* diamond cubic Si (space group Fd-3m), interstitial Mg, charge +1, spin 1/2, about Td symmetry, nucleus: Mg with 10 Si at 2.50 to 2.78 Å, part of the defect and with the most spin: DD-PBE0 on HSE06 geometries (remark: probably depends on the cell's size; sensitive to the k-mesh) ²⁵Mg quadrupolar coupling constant C$_Q$ 0.00 MHz, net spin within the atom's Voronoi cell 0.094 electrons
* periclase (MgO), $\mathrm{B_{Mg}}$-$\mathrm{H_{i}}$ pair, charge +1, spin 1/2, about Cs symmetry, nucleus: Mg with 6 O at 2.07 to 2.12 Å, 4.69 Å from the atom with the most spin: r²SCAN on HSE06 geometries (remark: this charge is never the stable one) ²⁵Mg quadrupolar coupling constant C$_Q$ 2.93 MHz, net spin within the atom's Voronoi cell 0.014 electrons
* 2H-AlN, $\mathrm{Mg_{Al}}$-$\mathrm{Zr_{Al}}$ pair, charge +1, spin 1/2, about Cs symmetry, nucleus: Mg with 4 N at 1.99 to 2.18 Å, part of the defect, 2.18 Å from the atom with the most spin: r²SCAN on HSE06 geometries ²⁵Mg quadrupolar coupling constant C$_Q$ 17.0 MHz, net spin within the atom's Voronoi cell 0.024 electrons
* theta-Al$_2$O$_3$ (space group C2/m), $\mathrm{Mg_{Al}}$-$\mathrm{Mg_{Al}}$ pair, charge +1, spin 3/2, on the Al site with 4 O at a mean 1.77 Å and the Al site with 6 O at a mean 1.93 Å, about C1 symmetry, nucleus: Mg with 4 O at 1.85 to 1.93 Å, part of the defect, 1.91 Å from the atom with the most spin: DFT-HSE06 ²⁵Mg quadrupolar coupling constant C$_Q$ -11.0 MHz, EFG asymmetry parameter η 0.42, net spin within the atom's Voronoi cell -0.008 electrons, s contribution to the site's PAW-sphere spin magnetisation -0.004 electrons, p contribution to the site's PAW-sphere spin magnetisation -0.004 electrons
* alpha-quartz GeO$_2$ (space group P3$_1$21), $\mathrm{Mg_{Ge}}$ defect, charge -1, spin 1/2, about C2 symmetry, nucleus: Mg with 4 O at 1.87 to 1.97 Å, part of the defect, 1.96 Å from the atom with the most spin: DD-PBE0 on HSE06 geometries ²⁵Mg quadrupolar coupling constant C$_Q$ 14.9 MHz, net spin within the atom's Voronoi cell -0.011 electrons
* c-In$_2$O$_3$, $\mathrm{Mg_{In}}$-$\mathrm{Si_{In}}$ pair, charge +1, spin 1/2, on the In site with 6 O at a mean 2.18 Å and the In site with 6 O at a mean 2.19 Å, about C1 symmetry, nucleus: Mg with 5 O at 2.06 to 2.15 Å, part of the defect, 2.13 Å from the atom with the most spin: DFT-HSE06 (remark: a lower, rearranged state exists) ²⁵Mg quadrupolar coupling constant C$_Q$ 8.00 MHz, EFG asymmetry parameter η 0.59, net spin within the atom's Voronoi cell -0.004 electrons, s contribution to the site's PAW-sphere spin magnetisation -0.001 electrons, p contribution to the site's PAW-sphere spin magnetisation -0.001 electrons
* C (space group Fd-3m), As on C's site next to Mg on C's site, charge 0, spin 1/2, about C3v symmetry, nucleus: Mg with 9 C at 1.82 to 2.19 Å and 1 As at 2.19 Å, part of the defect, 2.19 Å from the atom with the most spin: r²SCAN on HSE06 geometries ²⁵Mg quadrupolar coupling constant C$_Q$ 19.5 MHz, net spin within the atom's Voronoi cell 0.041 electrons
* Hf1 O4 Zr1 (space group Pc), $\mathrm{F_{O}}$-$\mathrm{Mg_{Hf}}$ pair, polar orthorhombic phase, Hf and Zr in alternate (001) planes, charge 0, spin 1/2, on the O site with 1 Hf and 2 Zr at a mean 2.11 Å, about C1 symmetry, nucleus: Mg with 6 O at 2.09 to 2.34 Å and 1 F at 2.28 Å, part of the defect, 2.1 Å from the atom with the most spin: r²SCAN on HSE06 geometries (remark: this charge is never the stable one) ²⁵Mg quadrupolar coupling constant C$_Q$ 8.94 MHz, net spin within the atom's Voronoi cell -0.005 electrons
* beta-Ga2O3 (space group C2/m), Mg on Ga's site next to interstitial Ga, charge +1, spin 1/2, on the Ga site with 6 O at a mean 2.00 Å, about C1 symmetry, nucleus: Mg with 6 O at 2.01 to 2.17 Å, part of the defect, 3.22 Å from the atom with the most spin: r²SCAN on HSE06 geometries (remark: this charge is never the stable one; the sign means little, as η is near 1) ²⁵Mg quadrupolar coupling constant C$_Q$ -2.90 MHz
* rutile TiO2 (space group P42/mnm), Al on Ti's site next to Mg on Ti's site, charge 0, spin 1/2, about C1 symmetry, nucleus: Mg with 6 O at 1.99 to 2.29 Å, part of the defect, 2.98 Å from the atom with the most spin: PBEsol on HSE06 geometries (remark: a lower, rearranged state exists) ²⁵Mg quadrupolar coupling constant C$_Q$ 7.70 MHz, net spin within the atom's Voronoi cell 0.007 electrons
* 3C-SiC (space group F$\bar{4}$3m), $\mathrm{Mg_{Si}}$ defect, 3C polytype, charge +1, spin 3/2, about Td symmetry, nucleus: Mg with 4 C at 2.13 Å, part of the defect, 2.13 Å from the atom with the most spin: PBEsol on HSE06 geometries ²⁵Mg quadrupolar coupling constant C$_Q$ 0.00 MHz, net spin within the atom's Voronoi cell 0.134 electrons
* c-BN, $\mathrm{Mg_{B}}$-$\mathrm{H_{i}}$ pair, charge +1, spin 1/2, about Cs symmetry, nucleus: Mg with 4 N at 1.83 to 1.86 Å, part of the defect, 1.86 Å from the atom with the most spin: r²SCAN on HSE06 geometries (remark: probably depends on the cell's size) ²⁵Mg quadrupolar coupling constant C$_Q$ -10.8 MHz, net spin within the atom's Voronoi cell 0.017 electrons